Formula & Space group & Theory & Result \\
\hline
HfThN2Te & P21/m, monoclinic & DFT (r2SCAN) & nearest-neighbour bond length d(Hf–N) 2.06 Å; nearest-neighbour bond length d(Th–N) 2.34 Å; nearest-neighbour bond length d(Hf–Te) 2.90 Å \\
Mg5Au6 & Immm & DFT (r2SCAN) & nearest-neighbour bond length d(Mg–Au) 2.70 Å \\
C11H11BrO2S & P-1, triclinic & r2SCAN+rVV10 & nearest-neighbour bond length d(C–H) 1.08 Å; nearest-neighbour C–C distance 1.31 Å; nearest-neighbour bond length d(O–S) 1.45 Å; nearest-neighbour bond length d(C–Br) 1.91 Å \\
TiMnCuS4 & Imma, orthorhombic & DFT (r2SCAN) & nearest-neighbour bond length d(Cu–S) 2.25 Å; nearest-neighbour bond length d(Ti–S) 2.42 Å; nearest-neighbour bond length d(Mn–S) 2.43 Å \\
ScZr2Nb & P4/mmm & DFT (r2SCAN) & nearest-neighbour bond length d(Zr–Nb) 2.94 Å; nearest-neighbour bond length d(Sc–Zr) 3.21 Å \\
ThCa2Li4As4 & Immm, orthorhombic & DFT (r2SCAN) & nearest-neighbour bond length d(Li–As) 2.59 Å; nearest-neighbour bond length d(Th–As) 2.96 Å; nearest-neighbour bond length d(Ca–As) 3.07 Å \\
Au4CuSi & P4/mmm, tetragonal & DFT (r2SCAN) & nearest-neighbour bond length d(Au–Si) 2.57 Å; nearest-neighbour bond length d(Cu–Au) 2.59 Å \\
ZrK2RbF7 & Cm, monoclinic & DFT (r2SCAN) & nearest-neighbour bond length d(Zr–F) 2.07 Å; nearest-neighbour bond length d(K–F) 2.59 Å; nearest-neighbour bond length d(Rb–F) 2.72 Å \\
Ba3ZnSi2 & P21/c & DFT (r2SCAN) & nearest-neighbour bond length d(Zn–Si) 2.29 Å; nearest-neighbour bond length d(Ba–Si) 3.27 Å; nearest-neighbour bond length d(Ba–Zn) 3.42 Å \\
C8H16N2O12Se2V2 & P-1, triclinic & r2SCAN+rVV10 & nearest-neighbour bond length d(N–H) 1.04 Å; nearest-neighbour bond length d(H–C) 1.09 Å; nearest-neighbour bond length d(C–O) 1.24 Å; nearest-neighbour bond length d(V–O) 1.60 Å; nearest-neighbour bond length d(O–Se) 1.69 Å \\
LaAl3Si2 & P6/mmm & DFT (r2SCAN) & nearest-neighbour bond length d(Al–Si) 2.60 Å; nearest-neighbour bond length d(La–Si) 3.29 Å \\
Ti4C2P & Cmcm, orthorhombic & DFT (r2SCAN) & nearest-neighbour bond length d(Ti–C) 2.09 Å; nearest-neighbour bond length d(Ti–P) 2.42 Å \\
AgRb6I5 & C2/m, monoclinic & r2SCAN+rVV10 & nearest-neighbour bond length d(Rb–Ag) 3.61 Å; nearest-neighbour bond length d(Rb–I) 3.64 Å \\
AgSrBa3 & Cm, monoclinic & DFT (r2SCAN) & nearest-neighbour bond length d(Sr–Ag) 3.37 Å; nearest-neighbour bond length d(Ba–Ag) 3.45 Å \\
V3Sr5O12Br & P63/m, hexagonal & DFT (r2SCAN) & nearest-neighbour bond length d(V–O) 1.70 Å; nearest-neighbour bond length d(Sr–O) 2.43 Å; nearest-neighbour bond length d(Sr–Br) 3.24 Å \\
Cs3SbSe3 & P213, cubic & r2SCAN+rVV10 & nearest-neighbour bond length d(Sb–Se) 2.57 Å; nearest-neighbour bond length d(Cs–Se) 3.53 Å \\
PdAg2TlBr8 & P2/m, monoclinic & r2SCAN+rVV10 & nearest-neighbour bond length d(Pd–Br) 2.54 Å; nearest-neighbour bond length d(Tl–Br) 2.72 Å; nearest-neighbour bond length d(Ag–Br) 2.73 Å \\
Sc4CS3 & I4/mmm, tetragonal & DFT (r2SCAN) & nearest-neighbour bond length d(Sc–C) 2.22 Å; nearest-neighbour bond length d(Sc–S) 2.55 Å \\
Ga2Pt8V & C2/m, monoclinic & DFT (r2SCAN) & nearest-neighbour bond length d(Pt–Ga) 2.54 Å; nearest-neighbour bond length d(V–Pt) 2.65 Å \\
PdCuCs2Cl6 & I4/mmm, tetragonal & r2SCAN+U+rVV10 & nearest-neighbour bond length d(Cu–Cl) 2.27 Å; nearest-neighbour bond length d(Pd–Cl) 2.38 Å; nearest-neighbour bond length d(Cs–Cl) 3.52 Å \\
IrY4Se2 & Cmcm, orthorhombic & r2SCAN+rVV10 & nearest-neighbour bond length d(Y–Ir) 2.77 Å; nearest-neighbour bond length d(Y–Se) 2.82 Å \\
CrPrB4 & Pbam, orthorhombic & DFT (r2SCAN) & nearest-neighbour B–B distance 1.72 Å; nearest-neighbour bond length d(Cr–B) 2.34 Å; nearest-neighbour bond length d(Pr–B) 2.73 Å \\
PdRh6Hf5 & Immm, orthorhombic & DFT (r2SCAN) & nearest-neighbour bond length d(Hf–Rh) 2.67 Å; nearest-neighbour bond length d(Hf–Pd) 2.87 Å \\
SnCo5Sc2Si2 & P4/mbm, tetragonal & DFT (r2SCAN) & nearest-neighbour bond length d(Co–Si) 2.23 Å; nearest-neighbour bond length d(Co–Sn) 2.65 Å; nearest-neighbour bond length d(Sc–Si) 2.68 Å \\